First-principles data

crystal  space group  method  mean phonon frequency ⟨ω⟩ for Sr atoms [cm^-1]  mean phonon frequency ⟨ω⟩ for Ti atoms [cm^-1]  mean phonon frequency ⟨ω⟩ for Ir atoms [cm^-1]  mean phonon frequency ⟨ω⟩ for O atoms [cm^-1]
SrTiIrO6  P312  DFT (r2SCAN)  122  257  186  435